crystal, system, functional, remark, I_IR per cell (E ⊥ surface) [km/mol]
"TMS-functionalized SiO2(101) (α-cristobalite, 2.4 OTMS and 2.4 OH per nm²)", "band of the umbrella of CH3 bonded to Si (the lower in wavenumber of 2 such; one mode per cell) at the reacting site after the step O-H* + HfCl4 → O-HfCl3* + HCl, 1.6 nm² surface cell", rev-vdW-DF2, not checked against measurements; one of several forms of this termination; the product may have lower forms, 0.7